At the DFT-PBE level, ordered Mg$_{0.25}$Zn$_{0.75}$O (P3m1) (+0.5% (0001) biaxial strain) shows an E$_{strained}$ − E$_{unstrained}$ of 0.351 meV/atom and an average in-plane stress (tensile positive) of 1.028 GPa. At the DFT-PBE level, AlBN$_{2}$ (P3m1) (-1.6% (0001) biaxial strain) shows an E$_{strained}$ − E$_{unstrained}$ of 7.462 meV/atom and an average in-plane stress (tensile positive) of -9.244 GPa. According to PET-OMAD-S (machine-learned potential), Ge$_{2}$Bi$_{2}$Te$_{5}$ (Cm) (-1% (010) biaxial strain) has an E$_{strained}$ − E$_{unstrained}$ of 1.541 meV/atom and an average in-plane stress (tensile positive) of -0.802 GPa. According to PBE+D3(BJ), an isolated sheet of tin disulfide (strained +1.5% along both in-plane axes) has an E$_{strained}$ − E$_{unstrained}$ of 4.820 meV/atom and a mean in-plane 2D stress (positive = tensile) of 1.298 N/m.